Simulation summary

Within hybrid DFT (HSE06), an I substitutional on As in In3AlAs4 (P-43m) (alloy with ordered site occupancies) is found to have a distance from the I atom to its nearest neighbour, Al (charge +2) of 2.84 Å and a displacement of the I atom from the lattice site (charge +2) of 0.01 Å.

Within hybrid DFT (HSE06), a N substitutional on O in anatase (titanium(IV) oxide) (total magnetization (μB): 1 for q = +6, 0 for q = +5, metastable minimum for q = +5) (remark: it has rearranged away from the named sites; one charge is never the lowest (negative U); an unsure charge correction; the host also self-traps holes; such energies were too low in their lab check) is found to have a vertical emission energy if radiative (hole capture at charge +5) of 0.07 eV and a vertical photoionization energy (hole release from charge +6) of 3.58 eV.

Within hybrid DFT (HSE06), Co substituting for Zr in free-standing monolayer 1T-ZrSe2 (remark: depends on the cell's size; a hybrid suits the metal reservoir poorly; a lower bound, as the guest's own compounds aren't counted; not checked against measurements) is found to have a formation energy when neutral (Zr-rich, with Co from hcp Co) of 4.72 eV and a formation energy when neutral (Se-rich, with Co from hcp Co) of 0.01 eV.

Within HSE06 ΔSCF on r2SCAN geometries, a Mg substitutional on Al complexed with an Y substitutional on Al in wurtzite aluminium nitride (charge -1, atom: Mg with 4 N at 2.00 to 2.06 Å, part of the defect) (remark: such values missed their lab check, which had only other elements; the frozen core may make Mg's shifts 10 to 20% too large) is found to have a core-level Mg 2p binding-energy shift (relative to Mg on Al's site at charge -1) of 0.01 eV.

Within RPBE on r2SCAN geometries, a Sc substitutional on Si in TiSi2 (titanium disilicide) (Fddd) (remark: not checked against measurements) is found to have a solution energy (against bulk Sc and bulk Si) of 1.14 eV.

Pb single atom on a free-standing 1H-MoTe2 monolayer with a single O-for-Te substitution in the top Te layer was studied in r2SCAN+rVV10 (remark: not checked against measurements; the saddle is unconfirmed; assumes that the spin changes freely), where its barrier to pass through the sheet from where it lands (from above) equals 2.95 eV and its barrier to pass through the sheet from where it lands (from below) equals 2.62 eV.

Within harmonic transition-state theory on rev-vdW-DF2, CH3CH2I* dissociation to CH3CHI* + H* on CH2CHCH2/Ir(111) with 2.9 CH2CHCH2 species/nm² (surface cell area 1.03 nm²) (remark: this method missed its lab check on clean surfaces' barriers; the layer rearranges into a higher form than its reference, and a lower one may exist; any barrier to entering the layer is left out) is found to have a log10 of the reaction probability per collision from the gas (300 °C, if the layer doesn't block it) of -5.5.

Within HSE06 on r2SCAN geometries, a Zn atom (bonded to 3 O and 1 H; to 4 O without the defect; 1.91 Å from the defect) at an O vacancy holding one H (charge -1; as H on metal; the missing O was bonded to 1 In, 1 Ga and 1 Zn; nearest metals In at 1.6 Å, Zn at 1.9 Å, Ga at 2.1 Å, Ga at 3.1 Å and Ga at 3.3 Å) in amorphous In-Ga-Zn-O (In:Ga:Zn = 1:2:1) (remark: such values missed their lab check; a learned potential made the glass; it may ionize in a larger cell; metals trap two of the electrons, and in HSE06 such forms are almost never as stable as charge +1; includes a lasting rearrangement of the glass) is found to have a quadrupole coupling C_Q of ⁶⁷Zn of 15.0 MHz.

Within DFT (r2SCAN), an In atom (bonded to 5 O; 3.65 Å from the defect) at an O vacancy holding one H (charge +1; as H on metal; the missing O was bonded to 2 In and 2 Zn; nearest metals Zn at 2.0 Å, In at 2.1 Å, Zn at 2.1 Å, In at 2.5 Å and Zn at 2.9 Å) in amorphous indium-zinc oxide (1:2 In:Zn) (remark: such values missed their lab check, which had only other elements; a learned potential made the glass; the sign means little, as η is near 1) is found to have a quadrupole coupling C_Q of ¹¹⁵In of -108 MHz and a field-gradient asymmetry η of 0.94.

Within transition-state theory on r2SCAN+rVV10, the etch step Cl2(g) → 2 Cl (together on the site's own Si), with the surface's Ge-Si (the named bond) and Si-Cl parted, and Ge-Cl formed (the first reaction of Cl2 near the Si-Ge back bond of (*Ge)(*Si)SiCl2; once the site has reacted with 1 Cl2) on 2×1-reconstructed Si0.5Ge0.5(100) surface, one Cl per dimer atom (1.22 nm² surface cell) (remark: this method missed its lab check on barriers; a higher saddle may lie on the way; another bond may react more easily; includes the strain of a crowded layer; one random arrangement of the alloy) is found to have a log10 of the rate of crossing the barrier in s⁻¹ (from the gas at 1 Torr, per free site, 25 °C) of -7.3, a log10 of the rate of crossing the barrier in s⁻¹ (from the gas at 1 Torr, per free site, 250 °C) of -3.1, a log10 of the rate of crossing the barrier in s⁻¹ (from the gas at 1 Torr, per free site, 600 °C) of -0.7, a log10 of the rate constant of crossing the barrier in s⁻¹ (from the adsorbed state, 25 °C) of -0.8 and a log10 of the rate constant of crossing the barrier in s⁻¹ (from the adsorbed state, 250 °C) of 4.5.

Within r2SCAN on r2SCAN+rVV10 geometries, an O atom (in OH; bonded to H, and to 3 W of the surface) of the adsorbed product of the step H2O → OH* + H* (H2O dissociates at a bond to H) on W(110)-(2×1)-O (θ = 1/2, 3-fold hollow sites) (adsorption density 0.88 nm⁻²) (remark: the product may have lower forms) is found to have a Bader charge of O (ground state) of -1.28 e, a Bader charge of O (with the core hole, counting its charge) of -0.89 e and an adsorbate's gain of Bader electrons with the core hole (which overstates the charge transfer) of 0.45.

gas-phase oxidative addition of HI at Ir(hfac)(CO) to form IrH(hfac)I(CO) (hfac: hexafluoroacetylacetonate) was studied in ωB97X-D3(BJ), where its reaction entropy at 298 K and 1 bar equals -148.8 J/(mol K) and its zero-point contribution to the reaction enthalpy equals 10.2 kJ/mol.